| Formula | Symmetry | expt. | Method | Remark | Calculated band gap [eV] |
|---|---|---|---|---|---|
| Sc2Se3 | Immm | Sc2Se3 (Fddd): band gap = 2.13 eV | HSE06 | - | 1.45 |
| Li2Mg2Se3 | R-3m | - | HSE06+D3 | - | 3.66 |
| KLa2CuTeS3 | Cmcm | - | HSE06 | - | 2.30 |
| ZrTeI | Pmmn | - | vdW-DF3-opt2 | - | 0.00 |
| SbOBr | P21 | - | HSE06 | - | 3.11 |
| KTbTl4Pb2 | P4/mmm | - | r²SCAN | 4f levels left out | 0.00 |
| Ca4Ga2As2S3 | P-6m2 | - | r²SCAN | - | 1.05 |
| WMnSb | F-43m | - | r²SCAN | - | 0.00 |
| Cs2AgAuBr6 | I4/mmm | - | HSE06 | - | 0.86 |
| AgAuBr2 | Pccm | - | vdW-DF-cx | - | 1.25 |
| PbCl2-type calcium dichloride | - | CaCl2 (Pnnm): band gap = 10.5 eV (single crystal, XPS and quantum yield) | HSE06 | - | 6.56 |
| ordered Cs0.5K0.5Cl | P4/mmm | - | r²SCAN+rVV10 | - | 6.00 |
| Cs2Sr2W3O12 | P213 | - | HSE06 | - | 6.12 |
| L21 ScPd2Al | - | - | r²SCAN | - | 0.00 |
| Cs2RbKBr4 | R-3m | - | G0W0 with spin-orbit coupling | - | 7.16 |
| Ca3Sb2I6 | R-3m | - | optB86b-vdW | - | 0.67 |